Computed values

Compound, Space group, Case, Functional, Remark, Result
LiZn, -, "(111) slab, ≈11 Å thick, Li → Cd substitution at the outermost Li sites", DFT (PBE), -, mean distance to the nearest neighbour 2.663 Å; height between the outermost atoms 10.21 Å; distance from a replaced site to the nearest atom of the rest of the film 2.776 Å
ScFeCl6, R3, "2D sheet, 2 monolayers", HSEsol, -, calculated band gap 3.04 eV
In5AlPAs5, P1, "neutral antisite P on the In sublattice (site 3 of 5), 24 atoms per supercell, pure elements as reference", PBEsol+D3, doubtful: it includes the strain energy of another functional's geometry, formation energy 2.00 eV
MgCdZn2Te4(0 1 0), Cm, 11.0 Å thick film, LAK, doubtful: it includes the strain energy of another functional's geometry, surface energy 0.31 J/m²
Li2TaNbO6, R3, "neutral Li monovacancy (site 1 of 2), 40 atoms per supercell", DFT (PBEsol), -, net spin moment of the cell 1 μB; largest spin moment on one atom 0.113 μB
AgSe, F-43m, "Li replacing Ag, 1 of 16 replaced", DFT (PBEsol), doubtful: it includes the strain energy of another functional's geometry, substitution energy -1.35 eV
Cd8Se3STe4, P3m1, -, Stillinger-Weber (force field), -, elastic Debye temperature 221.0 K
WGeSi, P4/nmm, -, PET-MAD-S 1.6 (machine-learned potential), -, lowest optical phonon at the zone centre (negative if imaginary) 117.2 cm⁻¹
rock-salt hafnium mononitride, Fm-3m, -, DFT (PBEsol), -, density of states within about 0.2 eV of the Fermi level 0.314 states/eV per atom; mean Fermi velocity 10.62 10⁵ m/s
Ge4SeS3, -, sheet, PET-OMAD-S (machine-learned potential), -, energy of mixing from GeSe and GeS as such sheets 5.169 meV/atom
Cd2PCl(11-20), R3m, 6.5 Å thick film, DFT (PBEsol), -, calculated band gap 1.49 eV
Al2AsN, P4/mmm, -, r²SCAN+rVV10, doubtful, density of states within about 0.4 eV of the Fermi level 0.112 states/eV per atom
α-tin monoselenide, Pnma, "2D sheet, 1L nanosheet", rev-vdW-DF2, -, cleavage energy 0.49 J/m²
Sn3ZnO4, Pmm2, "2D sheet, 1L nanosheet", PBE+D3(BJ), -, hole mass (harmonic mean over directions) 4.323 m_e
PtSSe, -, 2D sheet, DFT (PBEsol), doubtful, ionization potential 6.32 eV
cubic rubidium hexaiodostannate, -, -, hybrid DFT (HSE06), -, calculated band gap 0.62 eV